crystal & space group & case & method & remark & result \\
\hline
monoclinic CdGePAs & C2, #5 & - & DFT (PBEsol) & - & volume 24 Å³ per atom \\
Fe2Te3 & R-3 & - & DFT-LDA & - & net spin moment 0.4 μB per atom \\
monoclinic CdSn$_5$Te$_6$ & C2/m, #12 & (001) in-plane biaxial strain of +3%, no out-of-plane cell relaxation & BLYP & - & strain-induced change in total energy 12.85 meV atom⁻¹; mean biaxial stress (tension positive) 1.695 GPa \\
rhombohedral LiScHf$_2$O$_6$ & R3, #146 & at the lattice parameters of LiScPb$_2$O$_6$ & HSE06 hybrid DFT & - & theoretical minimum direct band gap 6.400 eV \\
Sn7Ge5Si2 & Cm & - & r2SCAN meta-GGA & - & average DOS within approximately ±0.4 eV of the Fermi level 0.050 states/eV per atom \\
Er2CCl2 & P-3m1 & - & HSE06+D3(BJ) & - & volume 20 Å³ per atom \\
trigonal PdNi$_2$InSb & P3m1, #156 & - & PET-OMat-S (machine-learned potential) & - & formation energy from the elements -0.2 eV atom⁻¹ \\
monoclinic Sc$_3$Sb$_2$Te & C2/m, #12 & C2/m atomic arrangement & SCAN+rVV10 & doubtful: it includes the strain energy of another functional's geometry & energy relative to the Immm ordering 0.004 meV atom⁻¹ \\